Simulation summary

| formula | space group | functional | net magnetization [μB per atom] |
|---|---|---|---|
| lanthanum zirconium nitride (La2ZrN3) | Immm | r2SCAN meta-GGA | 0.00 |